Calculated properties

formula & space group & system & theory & surface formation energy [J m-2] \\
\hline
orthorhombic CaYGe₃ & Immm & (001) facet & DFT (r2SCAN) & 0.47 \\
ThNiSi (103) surface & I4$_1$md & spin polarization neglected & r²SCAN+rVV10 & 1.85 \\
LuAuBi (111) surface & F$\bar{4}$3m & - & r²SCAN+rVV10 & 0.61 \\
B2 IrAl & Pm-3m & (211) surface & r²SCAN+rVV10 & 2.70 \\